Calculated properties

4H-Ag [P6$_3$/mmc], substitutional gallium impurity ($\mathrm{Ga_{Ag}}$) (site 2 of 2), 25% Ga substitution by vdW-DF3-opt1 → DOS within ~0.4 eV of E$_F$ 0.254 states/eV per atom
Ta2W2SSe7 [P3m1], neutral W vacancy (next to 6 Se), 48-atom cell by HSE06+D3(BJ) → DOS within ~0.4 eV of E$_F$ 0.381 states/eV per atom
MgSc$_3$Ni$_2$ [P4/mmm] by GGA-PBEsol → DOS within ~0.4 eV of E$_F$ 0.798 states/eV per atom
Mg$_2$NiCu$_3$ [R$\bar{3}$m], neutral nickel on the copper site ($\mathrm{Ni_{Cu}}$), 24-atom supercell by LDA → DOS within ~0.4 eV of E$_F$ 0.459 states/eV per atom
SrPt4Ga2Al [R-3m] by mBEEF → DOS within ~0.4 eV of E$_F$ 0.364 states/eV per atom
ScTe [P4/nmm], neutral tellurium on the scandium site ($\mathrm{Te_{Sc}}$), 32-atom supercell by HISS → DOS within ~0.4 eV of E$_F$ 0.467 states/eV per atom
ZrNi$_4$P$_2$ [P4$_2$/mnm], zirconium-site tungsten ($\mathrm{W_{Zr}}$), site fraction 1/4 by r²SCAN → DOS within ~0.4 eV of E$_F$ 0.666 states/eV per atom
Ca$_2$AgIn$_8$ [P4/mmm], neutral missing indium atom ($\mathrm{V_{In}}$) (site 2 of 3), 33-atom supercell by HSE → DOS within ~0.4 eV of E$_F$ 0.373 states/eV per atom
Nb$_4$Ru$_5$Co [C2/m] by rev-vdW-DF2 → DOS within ~0.4 eV of E$_F$ 0.707 states/eV per atom
LaAuSi [P63mc], neutral Au-on-Si antisite, 24-atom cell by HISS → DOS within ~0.4 eV of E$_F$ 0.401 states/eV per atom
HfNi7Mn8 [Fd-3m], far pair by r2SCAN+rVV10 → DOS within ~0.4 eV of E$_F$ 0.472 states/eV per atom, spin polarization around the Fermi energy -26.58 %, cell spin magnetic moment 68.13 μ_B, largest atomic spin magnetic moment 3.803 μ_B
Ba$_3$Mg$_2$Zn [P4/mmm], zinc-site cadmium ($\mathrm{Cd_{Zn}}$), site fraction 1/4 by M11-L → DOS within ~0.4 eV of E$_F$ 1.154 states/eV per atom
SrPtZn [Pnma], Pd substituting for Pt, 1 in 8 by r²SCAN → DOS within ~0.4 eV of E$_F$ 0.321 states/eV per atom
TiV$_7$ [R$\bar{3}$m], neutral vanadium on the titanium site, 32-atom supercell by SOGGA → DOS within ~0.4 eV of E$_F$ 1.706 states/eV per atom
YPtGa4 [P21/m], neutral Y-on-Ga antisite (5-fold site), 24-atom cell by vdW-DF2 → DOS within ~0.4 eV of E$_F$ 0.333 states/eV per atom
Pd$_7$SnP$_2$Te$_2$ [I4/mmm], tellurium-site arsenic ($\mathrm{As_{Te}}$), site fraction 1/4 by HSEsol (remark: doubtful: the average over energy may be far from the value at the Fermi level itself, and can even change the other way) → DOS within ~0.4 eV of E$_F$ 0.279 states/eV per atom
Sc3Ni7P4 [C2/m], neutral Ni vacancy (site 4 of 4), 28-atom cell by rMS-RPBEl → DOS within ~0.4 eV of E$_F$ 0.586 states/eV per atom
CrCo$_7$ [P$\bar{6}$m2], neutral missing cobalt atom ($\mathrm{V_{Co}}$) (site 3 of 3), 24-atom supercell by GGA-PBEsol (remark: doubtful) → DOS within ~0.4 eV of E$_F$ 1.119 states/eV per atom, spin polarization around the Fermi energy -30.77 %, cell spin magnetic moment 19.48 μ_B, largest atomic spin magnetic moment 1.707 μ_B
W$_5$Mo$_7$ [P2/m], neutral missing molybdenum atom ($\mathrm{V_{Mo}}$) (site 2 of 4), 24-atom supercell by vdW-DF-cx → DOS within ~0.4 eV of E$_F$ 0.587 states/eV per atom
SrPdIn [Pnma] by r²SCAN → DOS within ~0.4 eV of E$_F$ 0.499 states/eV per atom
Ni$_3$Cu$_4$ [I4/mmm], neutral missing nickel atom ($\mathrm{V_{Ni}}$) (next to 4 Cu and 8 Ni), 35-atom supercell by r²SCAN → DOS within ~0.4 eV of E$_F$ 0.783 states/eV per atom, largest atomic spin magnetic moment 0.665 μ_B
Zr$_2$TiC$_3$ [I4/mmm], neutral missing titanium atom ($\mathrm{V_{Ti}}$), 30-atom supercell by r2SCAN+SOC → DOS within ~0.4 eV of E$_F$ 0.279 states/eV per atom
Ba2PdZn3Ga4 [P-4m2] by HSEsol → DOS within ~0.4 eV of E$_F$ 0.394 states/eV per atom
A15 Mo$_3$Ge [Pm$\bar{3}$n], germanium-site cobalt ($\mathrm{Co_{Ge}}$), site fraction 1/8 by LDA → DOS within ~0.4 eV of E$_F$ 0.566 states/eV per atom